crystal	space group	system	theory	result
RbTaO3	R-3	-	DFT-r2SCAN	magnetic moment per atom 0.00 μB per atom
BrInTe	P21/c	-	optB86b-vdW	ρ_calc 5.15 g/cc; signed distance to the hull of all other phases (positive above) -17 meV/atom
ScSeCl	Pmmn	-	rev-vdW-DF2	calculated E_gap 1.26 eV
Cl2Th	P-3m1	-	rev-vdW-DF2	mean atomic volume 25.8 Å3/atom
KNO	P-1	-	HSE06, on the structure from r²SCAN	ε∞ (HSE06) 2.45
B2F4H4Na2	Amm2	-	DFT-r2SCAN	calculated E_gap 6.79 eV
CsZnSbTe3	Cmcm	-	r²SCAN+rVV10	mean atomic volume 35.2 Å3/atom
cubic perovskite Cl3CsGe	-	-	DFT-r2SCAN	absorption length at 30.4 nm (TDDFT) 138.7 nm; absorption length at 58.4 nm (TDDFT) 10.9 nm; R(30.4 nm) from TDDFT 0.35 %; R(58.4 nm) from TDDFT 11.4 %; 1/e absorption depth at 30.4 nm normalised to that at 58.4 nm 12.8
Ca3HgO4	C2/m	temperature: 300	Boltzmann equation in r²SCAN+rVV10	BTE-calculated mean phonon thermal conductivity κph at 300 K using the r²SCAN functional 9.96 W/mK
AlO6SbSn	P312	-	r²SCAN, averaged at 300 K	average hole effective mass 4.03 m0
BFO3Pb2	P3m1	-	DFT-PBEsol	ρ_calc 6.93 g/cc
Br2FKSn	P21	-	DFT-r2SCAN	mean atomic volume 31.7 Å3/atom